Computed values

According to r²SCAN, a free-standing 1.76 nm thick (101) film of Ta2Si in I4/mcm (27 atomic layers, both faces Ta-terminated and cut 0.34 Å above the next Si layer) has an optimized spacing between atomic layers 1 and 2 counted from the top surface (negative since the layers have crossed) of -0.086 Å, a geometry-optimised interlayer separation (layers 2 and 3 from the top) of 0.609 Å and a geometry-optimised interlayer separation (layers 3 and 4 from the top) of 1.141 Å.